Calculated properties

ωB97M-V/SMD//B3LYP-D4 with 12 explicit outer waters gives [Y(HO2)3(H2O)3] in water (roughly capped square antiprismatic, singlet, ligand bound by 3 O and 3 OH, protonated at coordinated O ×3; ligand, in any protonation state: peroxide) a sum of IAO charges on the outer-shell water molecules of 0.04 e.

r2SCAN+rVV10 gives the reaction Zr-O + H2O → Zr-OH + H-O of one molecule with one Zr-O bond in amorphous ZrO2 (lowest found in a search over such bonds) (remark: this method missed its lab check on reaction energies; a learned potential made the glass; the search is unsure in glasses with a metal; the attacked bond doesn't fully break) an energy change on reaction, starting from the free gas and the gas-free glass (negative when favoured) of -1.26 eV.